DFT results

Task: estimate the DFT (r2SCAN) result for Zr3Pd4P4 [I-42m].
Answer: volumetric mass density 7.167 g/cm3, ⟨dNN⟩ 2.498 angstrom, cell parameter a 5.753 angstrom, c-axis lattice parameter 11.53 angstrom and average distance from the P site to its 4 nearest neighbors 2.501 angstrom

Q: What does DFT (r2SCAN) give for Co2NiIr2Al5 intermetallic [P1, triclinic] (ordered, space group P1)?
A: The volumetric mass density is 9.379 g/cm3, the ⟨dNN⟩ is 2.470 angstrom, the cell parameter a is 6.496 angstrom, the cell length b is 6.503 angstrom and the c-axis lattice parameter is 6.539 angstrom.

Q: What does HSE06+D3 give for SBr3 [Cm]?
A: The volumetric mass density is 3.487 g/cm3, the ⟨dNN⟩ is 2.341 angstrom, the cell parameter a is 6.806 angstrom, the cell length b is 11.43 angstrom, the c-axis lattice parameter is 7.188 angstrom and the β (conventional cell) is 112.2 degrees.

Q: What does DFT (PBEsol) give for Sr2RuZrO6 (strontium ruthenium zirconium oxide) [P4/mmm, tetragonal]?
A: The volumetric mass density is 5.892 g/cm3, the ⟨dNN⟩ is 2.152 angstrom, the cell parameter a is 4.027 angstrom, the c-axis lattice parameter is 8.056 angstrom and the average distance from the Zr site to its 6 nearest neighbors is 2.032 angstrom.

Task: estimate the DFT (PBEsol) result for Y2MnPt9 [I4/mmm] (remark: not the ground state).
Answer: volumetric mass density 17.12 g/cm3, ⟨dNN⟩ 2.791 angstrom, cell parameter a 5.676 angstrom, c-axis lattice parameter 23.94 angstrom and average distance from the Y site to its 12 nearest neighbors 2.847 angstrom

Q: What does DFT (r2SCAN) give for Sc2SbS [R-3m]?
A: The volumetric mass density is 4.731 g/cm3, the ⟨dNN⟩ is 2.724 angstrom, the cell parameter a is 3.891 angstrom, the c-axis lattice parameter is 19.57 angstrom and the average distance from the S site to its 6 nearest neighbors is 2.668 angstrom.

Q: What does DFT (PBEsol) give for VZnCd2Sn3 intermetallic [C2/m, monoclinic] (remark: not the ground state)?
A: The volumetric mass density is 7.545 g/cm3, the ⟨dNN⟩ is 2.935 angstrom, the cell parameter a is 9.759 angstrom, the cell length b is 6.536 angstrom, the c-axis lattice parameter is 5.869 angstrom and the β (conventional cell) is 124.9 degrees.

Task: estimate the DFT (PBEsol) result for Mo3Ge (molybdenum germanide) [Pm-3m, cubic].
Answer: volumetric mass density 9.993 g/cm3, ⟨dNN⟩ 2.767 angstrom, cell parameter a 3.913 angstrom and average distance from the Mo site to its 12 nearest neighbors 2.767 angstrom
Experiment gives Mo3Ge (cubic, Pm-3n) a density of 9.7 g/cm³.

Q: What does DFT (r2SCAN) give for TaRuGe (tantalum ruthenium germanide) [P-6m2, hexagonal]?
A: The volumetric mass density is 12.87 g/cm3, the ⟨dNN⟩ is 2.595 angstrom, the cell parameter a is 4.266 angstrom, the c-axis lattice parameter is 2.903 angstrom and the average distance from the Ta site to its 14 nearest neighbors is 2.865 angstrom.

Task: estimate the DFT (r2SCAN) result for WCrIr6 intermetallic [P4/mmm, tetragonal].
Answer: volumetric mass density 20.22 g/cm3, ⟨dNN⟩ 2.721 angstrom, cell parameter a 5.444 angstrom, c-axis lattice parameter 3.851 angstrom and average distance from the W site to its 12 nearest neighbors 2.721 angstrom

Task: estimate the DFT (r2SCAN) result for Pt4Au3Sn intermetallic [I4/mmm, tetragonal].
Answer: volumetric mass density 18.58 g/cm3, ⟨dNN⟩ 2.807 angstrom, cell parameter a 4.206 angstrom, c-axis lattice parameter 15.05 angstrom and average distance from the Au site to its 12 nearest neighbors 2.878 angstrom

Task: estimate the DFT (r2SCAN) result for V5PtC2 (vanadium platinum carbide) [Immm, orthorhombic].
Answer: volumetric mass density 8.599 g/cm3, ⟨dNN⟩ 2.162 angstrom, cell parameter a 3.063 angstrom, cell length b 5.447 angstrom, c-axis lattice parameter 10.97 angstrom and average distance from the Pt site to its 10 nearest neighbors 2.682 angstrom

Q: What does DFT (PBEsol) give for Co2Pd2GaSb (cobalt palladium gallium antimonide) [P-6m2, hexagonal]?
A: The volumetric mass density is 10.48 g/cm3, the ⟨dNN⟩ is 2.499 angstrom, the cell parameter a is 4.206 angstrom, the c-axis lattice parameter is 5.397 angstrom and the average distance from the Pd site to its 14 nearest neighbors is 2.767 angstrom.

Q: What does DFT (r2SCAN) give for AgRu7 [Fm-3m]?
A: The volumetric mass density is 12.13 g/cm3, the ⟨dNN⟩ is 2.702 angstrom, the cell parameter a is 7.643 angstrom and the average distance from the Ru site to its 12 nearest neighbors is 2.702 angstrom.

Q: What does hybrid DFT (HSE06) give for CaIn2Te4 (calcium indium telluride) [I422, tetragonal]?
A: The volumetric mass density is 5.411 g/cm3, the ⟨dNN⟩ is 2.904 angstrom, the cell parameter a is 8.227 angstrom, the c-axis lattice parameter is 7.073 angstrom and the average distance from the In site to its 4 nearest neighbors is 2.808 angstrom.

Q: What does DFT (r2SCAN) give for V5Ge [P-62m]?
A: The volumetric mass density is 6.690 g/cm3, the ⟨dNN⟩ is 2.636 angstrom, the cell parameter a is 4.575 angstrom, the c-axis lattice parameter is 4.483 angstrom and the average distance from the V site to its 12 nearest neighbors is 2.676 angstrom.